Computed values

the gas-phase dissociative ionization e⁻ + Mg(OEt) → Mg⁺ + OEt + 2 e⁻; CCSD(T)//ωB97X-D3(BJ) (remark: not checked against measurements; a structure keeps a stray imaginary mode); thermodynamic threshold (T = 0 K): 10.19 eV
beta-Ga2O3 (C2/m), Mg on Ga's site next to a vacancy of O, charge 0, spin 1/2, on the O site with 3 Ga at a mean 1.91 Å and the Ga site with 6 O at a mean 2.00 Å, about C1 symmetry, nucleus: Mg with 5 O at 1.96 to 2.11 Å, part of the defect, 3.45 Å from the atom with the most spin; PBEsol on HSE06 geometries (remark: this charge is never the stable one; the isotropic part lacks core polarization); isotropic part of the ²⁵Mg hyperfine tensor: -3.93 MHz; magnesium-25 anisotropic HFCC b defined by A∥ = a_iso + 2b: -0.42 MHz
reactant complex of the gas-phase protolysis MnCp2 + N2H4 → Mn(NH2NH)Cp + CpH, sextet; PW6B95-D3(BJ)//ωB97X-D3(BJ) (remark: not checked against measurements; a ground state's spin is unsure); H_rel (298 K, separated reactants as zero): -42.1 kJ mol⁻¹
amorphous InZnO_x (In/Zn = 1/3), O atom (bonded to 2 In and 2 Zn; 3.82 Å from the defect) at interstitial H (charge -1; as a hydroxyl; nearest metals Zn at 2.3 Å, Zn at 2.4 Å, In at 2.7 Å, Zn at 2.7 Å and Zn at 2.8 Å); r2SCAN (remark: not checked against measurements; a learned potential made the glass; it may ionize in a larger cell; metals trap two of the electrons, and in HSE06 such forms are almost never as stable as charge +1; without the cell's charged background, about 0.2 eV higher per unit of positive charge; with the core hole its sign may differ); initial-state contribution to the O 1s binding energy shift from the average over O atoms in the defect-free film: -0.04 eV; initial-state O 1s core-level binding energy shift relative to the same atom in the defect-free structure: -0.02 eV
Mo((CH3)3CNH)N adsorbed on Mo/N-terminated β-Mo2N(001); rev-vdW-DF2; shortest Mo_ads–Mo_surf distance: 2.64 Å; shortest N–Mo bond length between adsorbate and surface: 1.97 Å; maximum C-C bond length within the adsorbate: 1.54 Å; maximum Mo-N bond length within the adsorbate: 2.16 Å; d(C–N) in the adsorbate: 1.50 Å
monoclinic hafnia, substitutional Si on the Hf site next to an O vacancy defect, charge 0, at a 3-fold site of O, C1 symmetry, atom: the defect's Si, with 3 O as neighbours; HSE06 at r²SCAN's lattice; Einstein frequency along the stiffest axis (all other atoms fixed): 493 1/cm
layer of atomic N on the Ru(0001) surface, 5.2 × 10¹⁴ N atoms/cm²; rev-vdW-DF2 (remark: this method missed its lab check on pure metals); mean adsorption energy per N atom (N taken from gaseous NH3 minus 3/2 H2, negative if exothermic): -0.11 eV
ZnCl* → Zn* + Cl* on Ni(111); RPBE//rev-vdW-DF2 (remark: this method puts whole depositions too far uphill); reaction energy with each species adsorbed separately: 0.25 eV